{"formula": "Ti₅WRu₄", "sg": "P4/mmm", "xc": "optPBE-vdW", "density of states within about 0.4 eV of the Fermi energy [states/eV per atom]": 0.513}
{"formula": "CsCNSe (100) surface", "sg": "Pnma", "case": "4.0 Å film", "xc": "r²SCAN", "surface energy per unit area [J m⁻²]": 0.12}
{"formula": "HfPt₂S₆", "sg": "R3̄", "case": "freestanding sheet, 3 layers", "xc": "HSE06+D3", "ionization potential (IP) [eV]": 6.79}
{"formula": "NbRu₅ (100) surface", "sg": "Cmmm", "case": "3.8 Å film", "xc": "PET-OMat-S (machine-learned potential)", "surface energy per unit area [J m⁻²]": 2.65}
{"formula": "Ta₂Pt₉Al", "sg": "P4/mmm", "case": "neutral point defect Cᵢ, 24-atom cell, from the pure elements", "xc": "WC", "remark": "doubtful: it includes the strain energy of another functional's geometry", "formation enthalpy [eV]": 2.24}
{"formula": "Ca₅Ag", "sg": "P4/mmm", "xc": "r²SCAN", "a [Å]": 3.813, "unit-cell parameter c [Å]": 15.16, "crystallographic density D_x [g/cm^3]": 2.322, "nearest-neighbor distance averaged over all atoms [Å]": 3.517, "minimum interatomic distance [Å]": 3.220}
{"formula": "Cu₃BiS₄", "sg": "Pmn2₁", "case": "point defect Sn(Bi), 1 in 4", "xc": "GGA-PBEsol", "substitution energy E_sub [eV]": -0.94}
{"formula": "CaOBr", "sg": "C2/m", "xc": "mBEEF", "remark": "doubtful", "CBM effective mass [mₑ]": 1.37}
{"formula": "LaIrGe", "case": "(001) slab, about 10 Å thick (on the ordered crystal's own axes), with Y for the outermost La", "xc": "GGA-PBEsol", "density of states within about 0.2 eV of the Fermi energy [states/eV per atom]": 0.510}
{"formula": "Pd₄Au₅ (100) surface", "sg": "I4/mmm", "case": "8.5 Å film", "xc": "MS0", "work function φ [eV]": 4.90}
{"formula": "ZrSn₂O₆", "sg": "P3̄1m", "case": "point defect Sc(Zr), 1 in 6", "xc": "r²SCAN", "a [Å]": 5.280, "unit-cell parameter c [Å]": 4.557, "avg. dopant–NN distance (6 neighbors) [Å]": 2.152, "volume change per atom [%]": 0.029}
{"formula": "CuIn", "sg": "P6/mmm", "xc": "r²SCAN", "ΔE_f [eV atom⁻¹]": -0.05}
{"formula": "Hf4Mn", "sg": "I4/m", "case": "neutral C interstitial, 25-atom cell, Hf-rich", "xc": "LDA", "remark": "doubtful: it includes the strain energy of another functional's geometry", "formation enthalpy [eV]": -1.83}
{"formula": "Hf4NbN4", "sg": "I4/m", "xc": "r2SCAN+rVV10", "density of states within about 0.2 eV of the Fermi energy [states/eV per atom]": 0.297}
{"formula": "Zn₃InAlSe₆", "sg": "R3", "case": "point defect Cl(Se) (next to 1 In and 3 Zn), 1 in 18", "xc": "r²SCAN", "net spin magnetisation per cell [Bohr magnetons]": 1, "highest spin moment of any atom [Bohr magnetons]": 0.254}
{"formula": "Sr₂Pd₃InGe₄", "sg": "C222", "case": "point defect Al(Ge) (site 2 of 3), 1 in 12", "xc": "HSE", "density of states within about 0.4 eV of the Fermi energy [states/eV per atom]": 0.347}
{"formula": "Ag₃NbS₂Se₂", "sg": "Cmm2", "case": "point defect Mo(Nb), 1 in 4", "xc": "BLYP", "net spin magnetisation per cell [Bohr magnetons]": 1, "highest spin moment of any atom [Bohr magnetons]": 0.720}
{"formula": "AgSnSb", "sg": "F4̄3m", "xc": "SevenNet-0 (machine-learned potential)", "ΔE_f [eV atom⁻¹]": 0.04}
{"formula": "Ta8VCr3Fe4", "sg": "P4/mmm", "xc": "PET-OMat-S (machine-learned potential)", "Hill shear modulus [GPa]": 80.33, "aggregate Young's modulus Y (VRH) [GPa]": 214.3, "highest phonon frequency at q = 0 for the cell used in the calculation [cm^-1]": 314.3, "formation energy referenced to the Pm3̄m phases of Ta₂CrFe and Ta₂VFe [meV/atom]": 2.821, "ν_VRH": 0.334, "polycrystalline longitudinal sound velocity [km/s]": 4.918}
{"formula": "Mo₆PtGa", "sg": "Pm3̄", "case": "neutral point defect Mo(Ga), 32-atom cell", "xc": "r²SCAN", "density of states within about 0.4 eV of the Fermi energy [states/eV per atom]": 0.681}
{"formula": "BaPtTeO₆", "sg": "P312", "xc": "HSE", "a [Å]": 5.235, "unit-cell parameter c [Å]": 5.821, "crystallographic density D_x [g/cm^3]": 6.683, "nearest-neighbor distance averaged over all atoms [Å]": 2.027, "minimum interatomic distance [Å]": 1.937}
{"formula": "YPt₅Al₂", "sg": "I4/mmm", "xc": "MACE-MPA-0 (machine-learned potential)", "K_0 [GPa]": 183}
{"formula": "CdZn7S6Se2", "sg": "P3m1", "xc": "DD-r2SCANH", "computed width of the largest electronic gap close to E_F [eV]": 3.048, "computed highest occupied to lowest unoccupied eigenvalue gap [eV]": 3.048}
{"formula": "Ni₆Zn₂Ge (101̄0) surface", "sg": "P6̄2m", "case": "5.9 Å film", "xc": "HSE", "remark": "doubtful: it includes the strain energy of another functional's geometry", "surface energy per unit area [J m⁻²]": 1.77}